Computed values

* CaS2C2O6F6 [R-3], atomically thin sheet, 2L: HSE06+D3 calculated Eg (direct) 8.585 eV
* Sr2SeBr2, Te_Br in a sheet, 1/14 substitution: r²SCAN+D3(BJ) valence band maximum below the vacuum level 6.46 eV
* Cs2AgRhF6 [Fm-3m], (110) surface, 12.4 Å film: MS1 electron affinity 3.67 eV
* GaAl2BP4 [P3m1], Ga_P^× (next to 1 B), 32-site supercell: DD-PBE0 calculated energy gap between occupied and unoccupied states 0.000 eV
* LiMnIrO6 [P312]: BEEF-vdW (remark: doubtful: it includes the strain energy of another functional's geometry) E_f -1.14 eV/atom
* PdNi3(1 1 0) surface [P4/mmm], 7.3 Å slab: DFT (r2SCAN) vacuum work function 4.88 eV
* GaAl2P3 [P31m]: DFT (PBEsol) atomic volume 20.4 Å^3/atom
* Mg3BN3 [P4/mmm], (110) surface, 8.7 Å film: DFT (LDA) electron affinity 3.54 eV
* NbCr [Pm-3m], Va_Nb^×, Cr-rich case, periodic cell with 32 atoms: hybrid DFT (HSE06) (remark: doubtful: it includes the strain energy of another functional's geometry) energy of formation 5.96 eV
* fcc elemental iron: DFT (LDA) density of states within about 0.4 eV of the Fermi energy 1.791 states/eV per atom, spin polarisation near the Fermi level -17.23 %, largest local magnetic moment (spin contribution) 2.418 Bohr magnetons; vs lab value: ordered moment = 0.7 μB (γ, for Fe, neutron diffraction)
* CoNi2Cu3Al6 [Cmmm]: DFT (PBEsol) unit-cell parameter a 5.917 Å, lattice constant b 17.18 Å, length of lattice vector c 2.876 Å
* Ba2MnO3 [C2/c], Rb_Ba (site 2 of 2), 1/8 substitution: hybrid DFT (HSE06) (remark: not the ground state; doubtful) calculated largest spacing between adjacent energy levels near the Fermi level 1.784 eV
* D03 Fe3Ga, Mo_Ga, 1/8 substitution: r²SCAN+rVV10 (remark: doubtful) density of states within about 0.4 eV of the Fermi energy 0.698 states/eV per atom, spin polarisation near the Fermi level -48.89 %, total magnetic moment per cell 59.48 Bohr magnetons, largest local magnetic moment (spin contribution) 2.719 Bohr magnetons
* ScRuPtSn(1 0 0) surface [I-4m2], 4.3 Å slab: DFT (PBEsol) calculated bandgap energy 0.00 eV
* silicon(IV) oxide (SiO2) [Ibam], Cu_Si (site 1 of 2), 1/12 substitution: DD-r²SCANH (remark: doubtful) calculated largest spacing between adjacent energy levels near the Fermi level 3.985 eV; vs lab value: undoped SiO2 (amorphous, fused silica): band gap = 9.0 eV (298 K)
* WMoAl2 [P4mm]: hybrid DFT (HSE06) calculated bandgap energy 0.00 eV
* La2AsBi [R-3m]: DFT (PBEsol) E_f -1.28 eV/atom
* Mn5Fe, (010) surface slab, roughly 11 Å in thickness, outermost Mn sites occupied by V: PBEsol+DMFT largest long-lived d-shell local moment in the paramagnetic state 0.448 Bohr magnetons, largest instantaneous d-shell magnetic moment 2.070 Bohr magnetons, quasi-particle mass in units of the bare band mass 1.530
* CuAg3Nb4O12 [P1]: DFT (PBEsol) (remark: doubtful) effective mass of electrons 1.01 m_0
* ScIn2N3(11-20) surface [P3m1], 3.5 Å slab: TASK calculated Eg (direct) 2.385 eV
* NbNi2(10-10) surface [P6_3/mmc], 12.3 Å slab: DFT (LDA) (remark: doubtful: it includes the strain energy of another functional's geometry) surface energy per unit area 2.74 J/m2
* Sn2Te3 [R-3m], sheet, 3 layers: r²SCAN+rVV10 (remark: doubtful) density of states within about 0.2 eV of the Fermi energy 0.480 states/eV per atom
* KTl2AgH4 [Imm2]: hybrid DFT (HSE06) (remark: doubtful: two programs disagree under PBEsol) RI at 589 nm 2.890
* In3Cu2Co2Sb3 [P3m1]: DFT (PBEsol) density of states within about 0.2 eV of the Fermi energy 0.478 states/eV per atom, VRH shear modulus G 36.48 GPa, modulus of elasticity (Hill average) 96.71 GPa, second-order elastic constant C11 139.7 GPa, second-order elastic constant C12 82.28 GPa, second-order elastic constant C13 67.42 GPa